Simulation summary

Bi2O2ClBr [P4mm], Cd substituting for Bi (site 2 of 2), 1 in 8 by r²SCAN+D3(BJ) → lattice constant a 3.876 Å, unit-cell edge length c 7.799 Å, average distance from the dopant site to its 4 nearest neighbors 2.379 Å, lattice volume change on a per-atom basis -1.073 %
ordered Mg0.5Cd0.25Zn0.25Te [I-42m, No. 121], substitutional copper impurity at the cadmium site (CuCd), 1 in 4 by DFT (r2SCAN) → lattice constant a 6.370 Å, unit-cell edge length c 25.37 Å, average distance from the dopant site to its 4 nearest neighbors 2.633 Å, lattice volume change on a per-atom basis -1.916 %
NbWSSe3 [Pmn21, No. 31] by r²SCAN+D3(BJ) → lattice constant a 3.356 Å, b 5.804 Å, unit-cell edge length c 12.74 Å
Sc6Ga2N [Fm-3m, No. 225] by DFT (r2SCAN) → lattice constant a 8.775 Å, density ρ 4.160 g/cm3, average nearest-neighbor distance ⟨d_NN⟩ 2.369 Å, shortest interatomic distance 2.160 Å
YHfCo4 [F-43m, No. 216], substitutional lanthanum impurity at the yttrium site (LaY), 1 in 4 by DFT (r2SCAN) (remark: doubtful: two programs disagree under PBEsol) → lattice constant a 7.038 Å, average distance from the dopant site to its 16 nearest neighbors 2.985 Å, lattice volume change on a per-atom basis 0.956 %
NaTlO [Pmmn, No. 59] by DFT (r2SCAN) → lattice constant a 3.462 Å, b 4.502 Å, unit-cell edge length c 7.790 Å
FeNiZn2 [P4mm, No. 99] by DFT (r2SCAN) → lattice constant a 2.632 Å, unit-cell edge length c 7.141 Å
ThTa2O7 [C2/m, No. 12], substitutional fluorine impurity at the oxygen site (FO) (site 1 of 7), 1 in 28 by DFT (r2SCAN) → lattice constant a 15.48 Å, b 3.914 Å, unit-cell edge length c 8.366 Å, average distance from the dopant site to its 2 nearest neighbors 2.053 Å, lattice volume change on a per-atom basis 0.883 %